DFT results

lapieite (CuNiSbS3), (010)-oriented surface, t_film = 7.4 Å; HSE06 hybrid DFT; theoretical smallest valence-to-conduction band gap at the same k-point 1.320 eV
hexagonal Ti4AuZnC2 [P-6m2, #187], B substitutional on C (BC), 1 in every 8 substituted; HSE06 hybrid DFT; DOS near E_F (about ±0.4 eV) 0.484 states/eV per atom
double perovskite Ca2ScOsO6, (010)-oriented surface, t_film = 5.6 Å; HSE06 hybrid DFT (remark: not the ground state); IP 5.49 eV
trigonal TlNO2 [P3_121, #152], (10-10)-oriented surface, t_film = 11.1 Å; DFT-LDA; E_vac − E_CBM 3.77 eV
monoclinic Pb2HgO2Cl2 [C2/m, #12]; HSE06 hybrid DFT; theoretical bandgap energy 3.38 eV
monoclinic Zr2IrZn [P2_1/m, #11], (010)-oriented surface, t_film = 8.6 Å; r2SCAN meta-GGA; mean nearest-neighbour distance 2.659 Å; slab thickness between the outermost nuclei 6.893 Å; shortest interatomic distance 2.587 Å
rhombohedral Y2ScAlO6 [R-3, #148], (11-20)-oriented surface, t_film = 10.9 Å; N12; theoretical smallest valence-to-conduction band gap at the same k-point 3.855 eV
tetragonal Ca4InSb [P4/mmm, #123], neutral Ca vacancy (VCa), vs. pure elements, 24 atoms/cell; HSE06 hybrid DFT (remark: doubtful: it includes the strain energy of another functional's geometry); formation enthalpy 1.81 eV
tetragonal LaIrRhAs2 [P4/nmm, #129], (100)-oriented surface, t_film = 8.6 Å; HISS; theoretical bandgap energy 0.00 eV
VPtSe4, P substituting for Se (site 3 of 4) in a sheet, 3.12% P; r2SCAN meta-GGA (remark: doubtful); E_vac − E_CBM 4.83 eV
monoclinic Cs2SrZn2S4 [C2/m, #12], (010)-oriented surface, t_film = 4.1 Å; DFT (PBEsol); IP 3.87 eV
KMnF3, (100)-oriented film, t ≈ 9 Å, outermost F atoms replaced with Cl; PBEsol+DMFT; largest long-lived d-shell local moment in the paramagnetic state 4.913 Bohr magnetons; maximum equal-time d-shell moment 4.921 Bohr magnetons
orthorhombic Mo2W2PdPt7 [Pmm2, #25]; EAM (force field); Γ-point frequency of the computational cell's topmost phonon branch 185.9 1/cm; ΔH_mix relative to MoWPt4 (Pmmn) and MoWPd4 (Pmmn) 1.868 meV per atom
tetragonal FrCdP [P4/nmm, #129], (100)-oriented surface, t_film = 6.7 Å; HSEsol+SOC; IP 3.50 eV
tetragonal PtGaSi [P4/nmm, #129], (100)-oriented surface, t_film = 10.2 Å; DFT (PBEsol); vacuum work function 4.71 eV
Sr3Al2Hf3O12 [R3], neutral Al vacancy (site 1 of 2), 40-atom cell; DD-RSH-CAM (remark: doubtful); theoretical widest band gap in the vicinity of the Fermi level 4.373 eV